Simulation summary

compound  space group  case  method  remark  result
the aqueous equilibrium [Cr(C2H4NO2)(H2O)4]²⁺ + C2H4NO2⁻ ⇌ [Cr(C2H4NO2)2(H2O)2]⁺ + 2 H2O  -  ligand, in any protonation state: glycinate  ωB97M-V/SMD//B3LYP-D4 with 12 explicit outer waters  this method missed its lab check; the method's mean absolute error on like measurements is 2.5 log units  log10 of the association constant at 25 °C 8.5; standard-state reaction Gibbs free energy (25 °C) -48.3 kJ mol⁻¹
Ta substituting for Al at the (112)[1-10] symmetric tilt grain boundary in θ-CuAl2  -  one solute atom per 0.83 nm²  DFT-r2SCAN  not checked against measurements; the fracture surfaces are metastable  solute-induced change in the work of separation per solute atom in the Rice-Wang model, lowest-energy site on either fracture surface (negative = embrittling) 0.29 eV; Δ(2γ_int), solute at its most stable site on either fracture surface 0.06 J/m²; surface binding energy of the solute with respect to a substitutional site in bulk CuAl₂, most stable site on either fracture surface, negative for binding -0.21 eV
clean AlN(0001)-2×2 with Al adatoms  -  reaction Si2H6(g) → SiH3* + SiH3* (dissociative adsorption; SiH3 goes to the Al adatom and SiH3 to the Al rest atom) at an adatom and the nearest rest atom (bare Al and bare Al), 1.00 nm² cell  HSE06-D3(BJ)//r2SCAN+rVV10  r2SCAN+rVV10 missed its lab check on barriers; one fragment hasn't reached its own site; the saddle may be that of another motion  ΔE‡ relative to the adsorbed reactants 0.23 eV; transition-state energy relative to the separated reactants -0.98 eV
a-GaZnO (Ga:Zn = 1:1)  -  O atom (bonded to 2 Ga and 1 Zn at 1.84 to 1.98 Å), non-defective cell, melt-quench realization 3  r2SCAN with semicore states  such values missed their lab check; a learned potential made the glass  ¹⁷O quadrupolar coupling constant C_Q 4.38 MHz
HfZrO4  Pc  N on O's site next to Ta on Hf's site, polar orthorhombic phase, Hf and Zr in alternate (001) planes, charge -1, spin 1/2, on the O site with 2 Hf and 2 Zr at a mean 2.19 Å, about C1 symmetry, nucleus: Hf with 7 O at 2.03 to 2.29 Å, 3.82 Å from the atom with the most spin  r2SCAN on HSE06 geometries  hardly checked against measurements for such a metal; the isotropic part lacks core polarization  isotropic hyperfine coupling constant of ¹⁷⁷Hf 2.25 MHz; dipolar ¹⁷⁷Hf hyperfine coupling constant T (A∥ = a_iso + 2T) 0.45 MHz
initially clean Ag(111) after adsorption of 1.2 O atoms per nm²  -  cell area 0.86 nm²  r2SCAN+rVV10  from a provisional projection  baseline mean ICOHP per surviving Ag–Ag back bond, prior to modification, surface Ag that goes on to bond 1 added O -0.62 eV; mean ICOHP of remaining silver–silver back bonds after the modification at surface Ag attached to 1 added O -0.54 eV
adsorbed Ru(C₆H₆) on the Al-terminated (100) surface of RuAl at a preadsorbed Al coverage of 9.3 atoms nm⁻²  -  A = 1.07 nm²  r2SCAN+rVV10//rev-vdW-DF2  the same calculation in rev-vdW-DF2 missed its lab check on clean surfaces  energy of formation from Ru(s), CH₄(g) and H₂(g) 5.14 eV; change in E_ads with respect to the pristine surface (positive = less strongly bound) -1.37 eV
W(110), with half a layer of O in threefold hollows (2×1)  -  surface W atom (bonded to H, 2 O and 10 W; 1.1 Å below the adsorbate-free surface's top heavy atom) beside the adsorbed product of the step NH3 → NH2* + H* (NH3 dissociates at a bond to H), coverage 0.88 per nm²  r2SCAN ΔSCF on r2SCAN+rVV10 geometries  its lab check passed, but had no case like this; the product may have lower forms  W 4f7/2 binding energy (referenced to the Fermi level, calibrated to one measured line) 31.80 eV; W 4f7/2 binding energy shift relative to the substrate peak 0.41 eV; initial-state contribution to the substrate-referenced tungsten 4f7/2 binding-energy shift 0.48 eV; W 4f7/2 final-state shift vs. the substrate line -0.07 eV
amorphous In-Ga oxide (In:Ga = 3:1)  -  O atom (bonded to 2 In and 1 Ga; 3.61 Å from the defect) at interstitial H (charge -1; as a hydroxyl; nearest metals Ga at 2.3 Å, In at 2.7 Å, In at 2.8 Å, In at 2.9 Å and In at 3.1 Å)  LAK on r2SCAN geometries  such values missed their lab check; a learned potential made the glass; metals trap two of the electrons, and in HSE06 such forms are almost never as stable as charge +1; includes a lasting rearrangement of the glass  ¹⁷O quadrupolar coupling constant C_Q 4.39 MHz
HCl-induced splitting of GeH(SiH₃)₂-OH (SiGe model cluster) at its Ge–O bond under aqueous conditions  -  3 extra waters included explicitly, relative to the preassociated etchant at 1 M, direct path without adduct, other than the lowest found  LC-ωPBE-D3(BJ)/SMD//B3LYP-D4  this method missed its lab check  Δ‡G at 25 °C (greatest increase from the reactants or any preceding local minimum) 30.7 kJ mol⁻¹
Mo((CH₃)₃CN)2(N(CH₃)₂)2* → Mo((CH₃)₃CN)2(N(CH₃)₂)* + N(CH₃)₂* on Mo(110) at an Si precoverage of 11.4 nm⁻²  -  A = 1.75 nm²  rev-vdW-DF2  the surface itself rearranges  Mo-N bond length in the transition state (breaking bond) 3.24 Å; abs(ν_imag) at the TS, rigid slab 164 cm-1; q_Bader(ads) at the TS -1.98 e; ΔZPE‡ (forward) -0.06 eV
α-cristobalite SiO2(101) with 4.9 single silanols per nm²  -  Mo atom (in C10H26MoN3O; bonded to 3 N and O, and to O of the surface) of the adsorbed product of the step O-Mo(NtBu)2(NMe2)* + H2O → O-Mo(NtBu)(NHtBu)(NMe2)(OH)* (earlier: Mo(NtBu)2(NMe2)2 binds at O-H and loses NMe2 as HNMe2), coverage 0.61 per nm²  PBEsol ΔSCF on r2SCAN+rVV10 geometries  not checked against measurements; the product may have lower forms; less sure for a transition metal in a compound  core-level Mo 3d5/2 binding-energy shift (relative to Mo bonded to 4 N in gaseous Mo(NtBu)2(NMe2)2) 1.62 eV
the reaction Ir(hfac)* + H* → Ir* + Hhfac* on Ir(100)  -  Hhfac: hexafluoroacetylacetone (enol), hfac: hexafluoroacetylacetonate  harmonic transition-state theory on RPBE//rev-vdW-DF2  only an estimate, as no saddle converged  log10 of the forward rate constant in site⁻¹ s⁻¹ at 200 °C and unit coverages 4.9; log10 of the forward rate constant in site⁻¹ s⁻¹ at 300 °C and unit coverages 6.5; log10 of the forward rate constant in site⁻¹ s⁻¹ at 400 °C and unit coverages 7.6; log10 of the backward rate constant in site⁻¹ s⁻¹ at 300 °C and unit coverages 6.4
elementary step PtI₂* + * → PtI* + I* on Pt(111)  -  -  r2SCAN+rVV10//rev-vdW-DF2  this method puts whole depositions too far uphill  energy of reaction with all species adsorbed separately -0.11 eV
a-InGaO (In:Ga = 1:1)  -  O atom (bonded to 3 In and 1 Ga; 3.18 Å from the defect) at an O vacancy (charge +2; the missing O was bonded to 3 In and 1 Ga; nearest metals In at 2.4 Å, In at 2.5 Å, Ga at 2.7 Å, In at 2.7 Å and Ga at 3.2 Å)  LAK on r2SCAN geometries  such values missed their lab check; a learned potential made the glass; the structure isn't a minimum in HSE06  ¹⁷O quadrupolar coupling constant C_Q 2.90 MHz
wurtzite GaN with In on 8.33% of the cation sites  -  (0001) film at -1% biaxial strain, one quasi-random Ga44In4N48 cell, lowest unconstrained path found for polarization reversal in 48 formula units  DFT-PBEsol  not checked against measurements  energy barrier to polarisation reversal, ΔE_b 117.0 meV per formula unit
P63mc phase of ZnO incorporating 2.6×10²¹ Tl atoms per cm³ in place of 6.25% of its Zn atoms  -  periodically doped with neutral impurities, r2SCAN cell parameters from before doping  DFT-r2SCAN  not checked against measurements  average linear lattice expansion if the cell were free to relax 1.074 %; relative change in lattice parameter c on relaxing the cell 1.410 %; lattice strain perpendicular to the c axis upon cell relaxation 0.906 %; relative change in lattice parameter per unit dopant concentration 4.06 Å³; calculated band gap change due to dopant-induced lattice strain alone -0.054 eV
wurtzite CdSe (P6₃mc) in which 2.78% of the Cd sites hold Ga, a dopant density of 4.9×10²⁰ cm⁻³  -  regular array of uncharged dopant atoms, r2SCAN+rVV10-optimized cell of the undoped host, spin-orbit effects omitted  DFT-r2SCAN  not checked against measurements  host-core-aligned shift of the valence band maximum (VBM) with doping -0.035 eV; spectral weight P_Km(k) of the valence band edge state 95 %; Ga contribution to the valence band maximum 0.1 %; doping-induced conduction band edge shift (aligned at the host cores) -0.118 eV; unfolded weight at the conduction band edge E_c 95 %; atom-projected weight of Ga at the conduction band edge E_C 4.5 %
short-circuited TiN(111)/Al₀.₆₇Sc₀.₃₃N(0001)/TiN(111) capacitor with a wurtzite film and Ti-terminated electrodes  -  8 cation planes thick, ordered alloy with zigzag chains of the rarer cation, rock-salt TiN strained to fit the film, abrupt single-domain model, with Hf in place of all the outermost cations at its top interface  r2SCAN+rVV10  not checked against measurements; the electrode is strained by up to 5.6%  up-minus-down polarization difference in n-type SBH, averaged over both electrodes -0.60 eV; net energy change on reversing the polarization from down to up -0.82 J/m²; bias V_TE on the top electrode for degenerate ±P states (linear approximation) 0.37 V
Al(CH₃)₃ adsorbed on an aluminum-terminated Al₃Ta(110) slab precovered with 7.2 bromine atoms per nm²  -  A = 1.4 nm²  rev-vdW-DF2  this method missed its lab check on clean surfaces; the surface itself rearranges; the layer rearranges into a lower form than its reference; an adsorbed state may be short-lived; the layer has a lower arrangement that the search missed; may include a further rebuilding of the surface; it binds differently on the clean surface  change in E_ads with respect to the pristine surface (positive = less strongly bound) 0.60 eV
theta-Al₂O₃  C2/m, monoclinic  Si_Al-Hᵢ pair, charge +1, spin 1/2, on the Al site with 4 O at a mean 1.77 Å, about C1 symmetry, nucleus: H with 1 O at 1.41 Å, part of the defect and with the most spin  PBEsol on HSE06 geometries  this charge is never the stable one  ¹H Fermi contact coupling 657 MHz; ¹H dipolar hyperfine coupling T (A∥ = a_iso + 2T) 13.8 MHz; ∫(ρ↑ − ρ↓) dV over the atom's Voronoi cell 0.436 electrons
amorphous 5:1:6 indium-gallium-zinc oxide  -  Zn atom (bonded to 4 O; 2.75 Å from the defect) at an O vacancy holding two H (charge +2; as one H on metal and a hydroxyl; the missing O was bonded to 2 In and 1 Ga; nearest metals Ga at 1.8 Å, In at 2.3 Å, In at 2.4 Å, Zn at 3.4 Å and Zn at 3.7 Å)  HSE06 on r2SCAN geometries  such values missed their lab check; a learned potential made the glass; the sign means little, as η is near 1  ⁶⁷Zn quadrupole coupling C_Q (eQV_zz/h) 18.5 MHz
RuSi  Pm3̄m, cubic  vacancy-assisted Nb migration, on the Si sublattice, in a pair with one Si vacancy  optB86b-vdW on r2SCAN geometries  not checked against measurements; activation energies built on it missed their lab check  activation energy for migration in three dimensions 3.86 eV; highest transition-state energy among the impurity hops, referenced to the ground-state impurity–vacancy complex 3.86 eV
clean rutile-TiO₂(110) slab  -  O atom (in ClMoO2; bonded to Mo, and to Ti of the surface) of reacted MoO2Cl2 (split into ClMoO2 (on O and Ti) and Cl (on Ti)), adsorption density 0.87 nm⁻²  HSE06 ΔSCF on r2SCAN+rVV10 geometries  not checked against measurements; other products may be lower  O 1s binding energy minus that of O bonded to Mo in gaseous MoO₂Cl₂ -1.39 eV
reaction 5 Ti(CH3)2Cp2(g) + 6 SiH3Cl(g) → Ti5Si3(s) + 10 CpH(g) + 3 SiH2Cl2(g) + 5 C2H4(g) + 6 H2(g)  -  -  optB88-vdW//rev-vdW-DF2  this method missed its lab check, putting depositions too far uphill  ΔE_el for the reaction 8.43 eV; ΔG at 200 °C with each gas at 1 bar -1.10 eV; ΔG at 300 °C with each gas at 1 bar -2.93 eV; ΔG at 400 °C with each gas at 1 bar -4.72 eV
amorphous In-Ga-Zn oxide (In:Ga:Zn = 1:1:2)  -  hydroxyl's O at interstitial H (charge -1; with two electrons trapped on metals)  HSE06 ΔSCF on r2SCAN geometries  a learned potential made the glass; without the cell's charged background, about 0.2 eV higher per unit of positive charge; most sites may ionize in a larger cell; some sites aren't minima in HSE06; most sites include a lasting rearrangement of the glass; most sites are probably less stable than at charge +1  O 1s XPS binding-energy shift from the element's mean in the defect-free film (33-site average) 1.04 eV; lowest O 1s core-level shift among 33 sites, relative to the mean O 1s binding energy of the defect-free film 0.10 eV; O 1s core-level shift (CLS) from the mean O 1s BE of the defect-free film, maximum across 33 sites 1.92 eV; O 1s XPS binding energy shift from the oxygen average of the defect-free film, mean of the 3 sites coordinated to 1 Ga and 1 Zn 0.91 eV; O 1s XPS binding energy shift from the oxygen average of the defect-free film, mean of the 3 sites coordinated to 2 In and 1 Ga 1.17 eV
unsupported 6-cation-layer (010) slab cleaved from ferroelectric o-HfO₂ (Pca21)  -  2×1 surface cell, polar axis c, bare, 2 Gd on the Hf sublattice and 1 O vacancy per 53 Å² cell, defects in the middle layers  r2SCAN+rVV10  not checked against measurements; includes the doped film's leaving its phase; the k-mesh can miss a band edge; 4f levels left out  IE at the face with the higher vacuum level in the undoped film 7.86 eV; ionization energy of the face with the lower pre-doping vacuum level 8.20 eV; electron affinity of the surface that had the higher vacuum level before doping 3.93 eV; EA on the side with the lower vacuum level before dopant incorporation 4.26 eV; calculated band gap (counting any surface states) 3.94 eV
Si dangling bond (backed by two O and one Si) with B in place of the Si near the interface of SiO2 on Si(111)  -  d_int = 1.4 Å (in a-SiO₂, from interface #1)  DFT-r2SCAN  one site in one model; not checked against measurements  passivation reaction energy (negative if exothermic) exchanging atoms with α-rhombohedral B and Si (Fermi level at mid-gap of Si) -0.60 eV
single zirconium adatom at an A-type step, with its square microfacet, on Re(0001)  -  -  DFT-PBEsol  the same calculation in r2SCAN+rVV10 missed its lab check on metal adatoms  E_ads at the step foot (vs. free atom, negative = bound) -8.172 eV
gaseous Mo(C4H6)  -  name: (butadiene)molybdenum  binary-encounter-Bethe (BEB) theory on G0W0 levels//ωB97X-D3(BJ)  not checked against measurements; a ground state's spin is unsure  k_iz (Maxwellian, T_e = 2 eV) 2.9e-15 m³/s; k_iz (Maxwellian, T_e = 3 eV) 1.3e-14 m³/s; k_iz (Maxwellian, T_e = 5 eV) 5.2e-14 m³/s; k_iz (Maxwellian, T_e = 10 eV) 1.9e-13 m³/s
H₃PO₄-promoted Si–N hydrolysis of the silicon nitride model cluster SiF₃-NHSi(OH)₃ in water  -  with 3 extra explicit water molecules and 1 M etchant, via an associative route  ωB97M-V/C-PCM//B3LYP-D4  this method missed its lab check; ωB97M-V's Si-N barriers are far below those from measured etch rates  Δ‡G at 25 °C (greatest increase from the reactants or any preceding local minimum) 56.5 kJ mol⁻¹; log10 of the per-bond transition state theory rate in s⁻¹ at 25 °C in 1 M etchant 2.9
near-interface V_Ga, fully strained (pseudomorphic) Al₀.₂₅Ga₀.₇₅N on GaN(0001)  -  1.0 Å deep in GaN from interface 1, the Ga-polar (0001) face of GaN in contact with Al₀.₂₅Ga₀.₇₅N, 4-fold N coordinated  TASK  one site in one model; one charge is only metastable; the defect moves or rebonds away from this site; a broken-symmetry spin state; the same calculation in HSE06 missed its lab check  (+2/+1) charge transition level above the VBM of GaN -0.42 eV